compound & system & method & remark & activation energy for migration of the W–vacancy pair on Rh sites along [-101] [eV] & activation energy for migration of the W–vacancy pair on Rh sites along [1-21] [eV] \\
\hline
W hopping along the coincidence-site interface of Rh(111) with Si-terminated cubic 3C-SiC(111) & 4:3 coincidence cell, rotation angle 30°, SiC strained by 0.7% and 0.7% & DFT (r2SCAN) & this method missed its lab check; an idealized interface & 2.42 & 2.42 \\